First-principles data

Task: estimate the RPBE//rev-vdW-DF2 result for the reaction Ru(C2H5)Cp(CO)2* → Ru(C2H5)Cp(CO)* + CO* on Ru(0001) precovered with 10.1 H per nm² (1.59 nm² cell) (remark: the search may have missed a lower arrangement of the layer).
Answer: forward barrier Ea,fwd, referenced to the adsorbed reactant 0.14 eV, TS energy vs. gas-phase reactant 0.17 eV and ΔEa,app (covered − clean), with gas-phase reference states 0.46 eV

Q: What does r2SCAN+rVV10 give for h-BN-like Zn0.67Mg0.33O with 8.33% Sr substitution on the cation sublattice, layers constrained to be planar (relaxed lattice parameters and positions (zero stress), one Zn28Mg16Sr4O48 SQS, no configurational averaging)?
A: The average Bader charge per Zn atom is 1.29 e, the average Bader charge per Mg atom is 1.74 e, the average Bader charge per Sr atom is 1.50 e and the average Bader charge per O atom is -1.46 e.